Computed values

scalar-relativistic Hartree-Fock gives the S + I system (two neutral atoms in free space) (lowest-lying state found, measured from the free-atom dissociation limit) (remark: not checked against measurements) an interatomic potential energy U(r) at r = 0.6 Å of 927.9 eV, an interatomic potential energy U(r) at r = 0.7 Å of 559.7 eV, an interatomic potential energy U(r) at r = 0.8 Å of 351.1 eV, an interatomic potential energy U(r) at r = 0.9 Å of 231.7 eV, an interatomic potential energy U(r) at r = 1 Å of 157.8 eV and an interatomic potential energy U(r) at r = 1.1 Å of 108.9 eV.

scalar-relativistic ωB97M-V gives an isolated pair of neutral Mg and Mn atoms (lowest electronic state found, relative to the separate atoms) (remark: not checked against measurements) an interatomic potential energy U(r) at r = 1 Å of 62.25 eV, an interatomic potential energy U(r) at r = 1.1 Å of 40.40 eV, an interatomic potential energy U(r) at r = 1.2 Å of 26.96 eV, an interatomic potential energy U(r) at r = 1.3 Å of 18.63 eV, an interatomic potential energy U(r) at r = 1.4 Å of 13.26 eV and an interatomic potential energy U(r) at r = 1.5 Å of 9.787 eV.

scalar-relativistic PBE0 gives the Ag + Tl system (two neutral atoms in free space) (lowest-lying state found, measured from the free-atom dissociation limit) (remark: not checked against measurements; lacks spin-orbit coupling, which matters here) an interatomic potential energy U(r) at r = 1.2 Å of 136.5 eV, an interatomic potential energy U(r) at r = 1.3 Å of 89.92 eV, an interatomic potential energy U(r) at r = 1.4 Å of 58.94 eV, an interatomic potential energy U(r) at r = 1.5 Å of 38.17 eV, an interatomic potential energy U(r) at r = 1.6 Å of 24.56 eV and an interatomic potential energy U(r) at r = 1.8 Å of 9.321 eV.

scalar-relativistic PBE0 gives an isolated pair of neutral Au and Tl atoms (lowest electronic state found, relative to the separate atoms) (remark: not checked against measurements) an interatomic potential energy U(r) at r = 0.45 Å of 8296.7 eV, an interatomic potential energy U(r) at r = 0.5 Å of 5773.7 eV, an interatomic potential energy U(r) at r = 0.6 Å of 3038.1 eV, an interatomic potential energy U(r) at r = 0.7 Å of 1718.7 eV, an interatomic potential energy U(r) at r = 0.8 Å of 1014.3 eV and an interatomic potential energy U(r) at r = 0.9 Å of 619.9 eV.

scalar-relativistic Hartree-Fock gives an isolated pair of neutral Kr and Ru atoms (lowest electronic state found, relative to the separate atoms) (remark: not checked against measurements) an interatomic potential energy U(r) at r = 1.4 Å of 37.50 eV, an interatomic potential energy U(r) at r = 1.5 Å of 25.98 eV, an interatomic potential energy U(r) at r = 1.6 Å of 18.03 eV, an interatomic potential energy U(r) at r = 1.8 Å of 9.090 eV, an interatomic potential energy U(r) at r = 2 Å of 4.769 eV and an interatomic potential energy U(r) at r = 2.2 Å of 2.464 eV.

scalar-relativistic r2SCAN predicts that the Cr + As system (two neutral atoms in free space) (lowest-lying state found, measured from the free-atom dissociation limit) (remark: not checked against measurements) has an interatomic potential energy U(r) at r = 0.25 Å of 8426.4 eV, an interatomic potential energy U(r) at r = 0.3 Å of 5484.2 eV, an interatomic potential energy U(r) at r = 0.35 Å of 3783.1 eV, an interatomic potential energy U(r) at r = 0.4 Å of 2608.6 eV, an interatomic potential energy U(r) at r = 0.45 Å of 1806.9 eV and an interatomic potential energy U(r) at r = 0.5 Å of 1287.7 eV.

scalar-relativistic LDA predicts that the Cr + Fe system (two neutral atoms in free space) (lowest-lying state found, measured from the free-atom dissociation limit) (remark: not checked against measurements) has an interatomic potential energy U(r) at r = 1.8 Å of -2.390 eV and an interatomic potential energy U(r) at r = 2 Å of -2.263 eV.

scalar-relativistic LDA gives the Co + I system (two neutral atoms in free space) (lowest-lying state found, measured from the free-atom dissociation limit) (remark: not checked against measurements) an interatomic potential energy U(r) at r = 2.2 Å of -3.712 eV.